According to r2SCAN+rVV10, the reaction Al-O + HCl → Al-Cl + H-O of one molecule with one Al-O bond in glassy Al2O3 (single 1.77 Å bond screened for a low-energy TS, first shell of attacked Al: 4 O, of leaving O: 3 Al at 91° and 138° to the bond, molecule at the site but not yet reacted) (remark: a learned potential made the glass; other bonds change too) has an interatomic distance from the attacked Al center to the leaving-group O of 1.81 angstrom, a separation between the Al under attack and the incoming molecule's Cl of 2.72 angstrom, an internuclear distance r from the transferred H to the Cl of the attacking molecule of 1.35 angstrom and a distance between the leaving-group oxygen and the transferring hydrogen of 1.68 angstrom.